An O atom (bonded to 2 In, 1 Ga and 1 Zn; to 1 In, 1 Ga and 2 Zn without the defect; 2.81 Å from the defect) at interstitial H (charge -1; as H on metal; nearest metals Zn at 1.6 Å, Zn at 1.7 Å, In at 3.2 Å, In at 3.2 Å and Ga at 3.3 Å) in amorphous InGaZnO4 was studied in LAK on r²SCAN geometries (remark: such values missed their lab check; a learned potential made the glass; usually not the lowest form at this charge), where its electric quadrupole coupling constant C_Q of the O-17 nucleus equals 0.76 MHz.